Simulation summary

With RPBE//r²SCAN+rVV10, we obtain for the ligand transfer F* + CCl4 → Cl* + CFCl3, which hands Cl to a top Al atom (originally bonded to 5 F) on five-coordinate site of α-AlF3(01-12) (1.92 nm² surface cell) (remark: r2SCAN+rVV10 missed its lab check on barriers; the ligand ends on another atom; the saddle may be that of another motion) a largest cumulative energy rise from any state to a later one on the reaction and desorption pathway of 1.15 eV.